First-principles data

| compound | symmetry | system | functional | remark | result |
|---|---|---|---|---|---|
| BaCrMoTe4 | P1, No. 1 | - | r2SCAN meta-GGA | - | volume per atom 32.4 A^3/atom |
| iron diboride | Pmmn, No. 59 | compare: mixture | RPBE against the same mixture relaxed again | - | E_RPBE(compound) − E_RPBE(competing-phase mixture) -8 meV atom⁻¹ |
| NiHfS3 | P21/m, No. 11 | - | r²SCAN+rVV10 | - | magnetic moment 0.00 μB/atom |
| BaTeO3 | P21/m | (110) surface | r2SCAN meta-GGA | - | surface energy σ 0.30 J/m^2 |
| Mg2Fe3SbO9 | P63/mcm, No. 193 | - | r²SCAN+U | - | elastic shear modulus 77 GPa; Young modulus 200 GPa |
| Y2Zn2TaN5 | C2/m, No. 12 | - | r2SCAN meta-GGA | - | calculated density 7.12 g/cm³; energy relative to the most stable decomposition products 129 meV atom⁻¹; cohesive energy 5.38 eV/atom |
| Mg3Au2Al5 | C2/m | - | r2SCAN meta-GGA | - | volume per atom 18.4 A^3/atom |
| Ti7B12 | Immm, No. 71 | - | r2SCAN meta-GGA | - | compression modulus 250 GPa |
| LiCuO2 | Fd-3m, No. 227 | transition: Curie | HSE06 fit to orders, Monte Carlo | - | TC from Jij fitted to HSE06 energies of spin configurations 284 K |
| Ta2NiO4Se2 | Pmm2 | - | r²SCAN+rVV10 | - | volume per atom 15.0 A^3/atom |
| Sc5MgSi | P21/m, No. 11 | - | r2SCAN meta-GGA | the magnetic order is undecided | maximum local magnetic moment 0.28 μ_B; μ_0M_s 0.00 T; Fermi-level spin polarization magnitude 0.00 %; E(lowest non-FM order) − E(FM) -3 meV per magnetic atom |
| SmAlSF4 | C2/m | - | r²SCAN+rVV10 | - | calculated density 4.43 g/cm³; energy relative to the most stable decomposition products 175 meV atom⁻¹ |